DFT results

With LC-ωPBE, we obtain for rhombohedral CaTiBr$_6$ (space group R$\bar{3}$, No. 148) a theoretical band gap of 7.34 eV.
With DFT-PBEsol, we obtain for rhombohedral RbPrSe$_2$ (space group R$\bar{3}$m, No. 166) (remark: doubtful: the run may have ended in a false, metastable or unconverged electronic or spin state) a density of states within about 0.2 eV of the Fermi level of 2.181 states/eV per atom, a mean Fermi velocity of 0.419 10⁵ m/s and a largest spin moment on one atom of 1.936 μB.
Calculations on trigonal Co$_8$NiAg (space group P3m1, No. 156) (+3% biaxial strain in the (11-20) plane) with DFT-PBEsol yield a volume of 11.5 Å³/atom.
Calculations on monoclinic Ba$_2$CuAg$_3$O$_4$ (space group C2/m, No. 12) (+2.4% biaxial strain in the (001) plane, other dimensions held) with DFT-PBEsol yield a hole mass (harmonic mean over directions) of 0.762 m_e, an energy relative to the unstrained cell of 9.661 meV/atom and a mean in-plane stress, positive in tension of 3.717 GPa.